DFT results

- TiTl2LiCl6 (P-3m1), (10-10) surface, d_slab = 5.9 Å: HSE06 hybrid DFT maximum atom-resolved spin moment 0.860 μB
- ZnCd2Te3 (Cc), (010) surface, d_slab = 6.7 Å: HSE06 hybrid DFT ionisation energy 5.78 eV